## clean GaN(10-10) surface, reacted SiH2I2 (split into H2ISi (on Ga and N) and I (on Ga)), coverage 1.01 × 10¹⁴ cm⁻²
r²SCAN on r²SCAN+rVV10 geometries results
remark: other products may be lower
adsorbate-induced vacuum level shift relative to the adsorbate-free surface: 0.00 eV

## surface-hydroxylated m-ZrO2(-111) (4.5 OH_br/nm²), intact adsorbed SiH2Cl2, coverage 0.75 × 10¹⁴ cm⁻²
r²SCAN on r²SCAN+rVV10 geometries results
remark: at best metastable, as a reacted form is lower; a bond of the surface opens
adsorbate-induced vacuum level shift relative to the adsorbate-free surface: 1.03 eV

## amorphous Al2O3 with 7.2 OH groups/nm², reacted Zr(NMe2)4 (turned into C8H25N4Zr (with H from the slab, on O)), coverage 0.45 × 10¹⁴ cm⁻²
r²SCAN on r²SCAN+rVV10 geometries results
remark: one small patch, and a learned potential made the glass; the surface is metastable, as it has a lower form; other products may be lower
adsorbate-induced vacuum level shift relative to the adsorbate-free surface: -0.08 eV

## clean Cu2O(111) surface, intact adsorbed SiMe3(NMe2), coverage 0.81 × 10¹⁴ cm⁻²
r²SCAN on r²SCAN+rVV10 geometries results
remark: another termination may be more stable; the surface is metastable, as it has a lower form
adsorbate-induced vacuum level shift relative to the adsorbate-free surface: -1.19 eV

## Si(100)-(2×1), with one OH and one H on each dimer, and every OH on the same side of the row, intact adsorbed SnCl4, coverage 0.85 per nm²
r²SCAN on r²SCAN+rVV10 geometries results
remark: the surface is metastable, as it has a lower form; at best metastable, as a reacted form is lower
adsorbate-induced vacuum level shift relative to the adsorbate-free surface: 0.85 eV

## clean (0001) surface of β-Si3N4, intact adsorbed SiH2(NEt2)2, coverage 0.67 × 10¹⁴ cm⁻²
r²SCAN on r²SCAN+rVV10 geometries results
remark: the surface is metastable, as it has a lower form; partly dissociated, with a bond stretched by over 18%; at best metastable, as a reacted form is lower
adsorbate-induced vacuum level shift relative to the adsorbate-free surface: -1.23 eV

## amorphous Ta2O5 with 4.7 OH groups/nm², adsorbed product of the step O-H* + TaCl5 → O-TaCl4* + HCl, coverage 0.79 × 10¹⁴ cm⁻²
r²SCAN on r²SCAN+rVV10 geometries results
remark: one small patch, and a learned potential made the glass; the surface is metastable, as it has a lower form; the product may have lower forms
adsorbate-induced vacuum level shift relative to the adsorbate-free surface: 0.95 eV

## hydroxylated monoclinic (-111) HfO2 with surface densities of 2.3 × 10¹⁴ cm⁻² terminal OH, 2.3 × 10¹⁴ cm⁻² bridging OH and 2.3 × 10¹⁴ cm⁻² H2O, intact adsorbed EtOH, coverage 0.76 × 10¹⁴ cm⁻²
r²SCAN on r²SCAN+rVV10 geometries results
adsorbate-induced vacuum level shift relative to the adsorbate-free surface: -0.49 eV